Simulation summary

formula & space group & system & functional & result & experiment \\
\hline
Ag$_2$HgGeTe$_4$ & I$\bar{4}$, #82 & - & r²SCAN+rVV10 & crystallographic density D$_x$ 6.53 g/cc; E$_{hull}$ (compound itself excluded from the hull) 5 meV per atom; energy of cohesion 2.72 eV per atom & - \\
Na$_6$MgO$_4$ & P6$_3$mc, #186 & - & r2SCAN & crystallographic density D$_x$ 2.62 g/cc; E$_{hull}$ (compound itself excluded from the hull) 13 meV per atom; energy of cohesion 3.41 eV per atom & - \\
Ac2Al3Si & Pmm2 & - & r2SCAN & crystallographic density D$_x$ 5.87 g/cc; E$_{hull}$ (compound itself excluded from the hull) -7 meV per atom; energy of cohesion 4.32 eV per atom; N(E$_F$) 0.38 per eV per atom & - \\
Ca$_2$CuO$_3$ & Immm, #71 & - & r²SCAN+rVV10 & crystallographic density D$_x$ 4.32 g/cc; E$_{hull}$ (compound itself excluded from the hull) -6 meV per atom; energy of cohesion 5.32 eV per atom & density 4.21 g/cm³ (single crystal, X-ray density) \\
LaAs$_2$P$_3$ & P2$_1$/m, #11 & - & r²SCAN+rVV10 & crystallographic density D$_x$ 4.78 g/cc; E$_{hull}$ (compound itself excluded from the hull) 56 meV per atom; energy of cohesion 4.12 eV per atom & - \\
CuBSeS & Cc & - & r2SCAN & crystallographic density D$_x$ 4.99 g/cc; E$_{hull}$ (compound itself excluded from the hull) 35 meV per atom; energy of cohesion 4.20 eV per atom & - \\
Hf$_{24}$Mo$_8$C$_{32}$O & Cm, #8 & spin polarization neglected & r2SCAN & crystallographic density D$_x$ 11.73 g/cc; energy of cohesion 7.63 eV per atom; N(E$_F$) 0.195 per eV per atom & - \\
Ni5Rh4 & I4/mmm & - & r2SCAN & crystallographic density D$_x$ 10.63 g/cc; E$_{hull}$ (compound itself excluded from the hull) 29 meV per atom; energy of cohesion 4.98 eV per atom; N(E$_F$) 0.90 per eV per atom & - \\
NaC$_2$N$_3$ & P2$_1$/c, #14 & - & r2SCAN & crystallographic density D$_x$ 1.98 g/cc; E$_{hull}$ (compound itself excluded from the hull) 37 meV per atom; energy of cohesion 5.32 eV per atom & - \\
SrNiGe$_3$ & I4mm, #107 & - & r2SCAN & crystallographic density D$_x$ 6.37 g/cc; E$_{hull}$ (compound itself excluded from the hull) -14 meV per atom; energy of cohesion 4.08 eV per atom; N(E$_F$) 0.34 per eV per atom & - \\
ZnSnAsP & I2$_1$2$_1$2$_1$, #24 & - & r2SCAN & crystallographic density D$_x$ 5.04 g/cc; E$_{hull}$ (compound itself excluded from the hull) 5 meV per atom; energy of cohesion 3.00 eV per atom & - \\
hexagonal perovskite Ba$_3$NiIr$_2$O$_9$ & - & - & r2SCAN & crystallographic density D$_x$ 8.16 g/cc; E$_{hull}$ (compound itself excluded from the hull) 16 meV per atom; energy of cohesion 5.25 eV per atom; N(E$_F$) 0.48 per eV per atom & - \\
BiGa2S4 & P4/nnc & - & r2SCAN & crystallographic density D$_x$ 4.52 g/cc; E$_{hull}$ (compound itself excluded from the hull) -34 meV per atom; energy of cohesion 3.52 eV per atom & - \\
Pa$_{15}$NbN$_{16}$ & Im$\bar{3}$m, #229 & spin polarization neglected & r2SCAN & crystallographic density D$_x$ 13.25 g/cc; energy of cohesion 7.27 eV per atom; N(E$_F$) 0.422 per eV per atom & - \\
Cd$_4$ZnSe$_5$ & R3m, #160 & - & r²SCAN+rVV10 & crystallographic density D$_x$ 5.56 g/cc; E$_{hull}$ (compound itself excluded from the hull) 17 meV per atom; energy of cohesion 2.77 eV per atom & - \\
RbTlSe$_3$ & P2$_1$/c, #14 & - & r2SCAN & crystallographic density D$_x$ 4.78 g/cc; E$_{hull}$ (compound itself excluded from the hull) 43 meV per atom; energy of cohesion 2.69 eV per atom & - \\
K$_{16}$TiSi$_7$Se$_8$S$_{16}$ & Cm, #8 & - & r²SCAN+rVV10 & crystallographic density D$_x$ 2.48 g/cc; E$_{hull}$ (compound itself excluded from the hull) 7 meV per atom; energy of cohesion 3.87 eV per atom & - \\
ScZrN$_2$ & P4/mmm, #123 & - & r2SCAN & crystallographic density D$_x$ 5.83 g/cc; E$_{hull}$ (compound itself excluded from the hull) -7 meV per atom; energy of cohesion 6.92 eV per atom; N(E$_F$) 0.21 per eV per atom & - \\
Ti$_3$Ge & P4$_2$/n, #86 & spin polarization neglected & r2SCAN & crystallographic density D$_x$ 5.38 g/cc; energy of cohesion 4.96 eV per atom; N(E$_F$) 1.00 per eV per atom & - \\
Ce$_2$Ni$_3$Ga$_5$ & Ibam, #72 & - & r2SCAN & crystallographic density D$_x$ 7.78 g/cc; E$_{hull}$ (compound itself excluded from the hull) -5 meV per atom; energy of cohesion 4.22 eV per atom; N(E$_F$) 0.74 per eV per atom & - \\
Mg2HgCdSe4 & I-4 & - & r²SCAN+rVV10 & crystallographic density D$_x$ 5.15 g/cc; E$_{hull}$ (compound itself excluded from the hull) 25 meV per atom; energy of cohesion 3.02 eV per atom & - \\
KNaNdNbO$_5$ & P4/nmm, #129 & - & r²SCAN+rVV10 & crystallographic density D$_x$ 4.71 g/cc; E$_{hull}$ (compound itself excluded from the hull) -17 meV per atom & - \\
Mg$_2$PtSi & P6$_3$/mmc, #194 & - & r2SCAN & crystallographic density D$_x$ 6.70 g/cc; energy of cohesion 4.11 eV per atom; N(E$_F$) 0.204 per eV per atom & - \\
TaBe3 & R-3m & - & r2SCAN & crystallographic density D$_x$ 8.32 g/cc; E$_{hull}$ (compound itself excluded from the hull) -47 meV per atom; energy of cohesion 5.10 eV per atom; N(E$_F$) 0.25 per eV per atom & density 8.345 g/cm³ (X-ray density) \\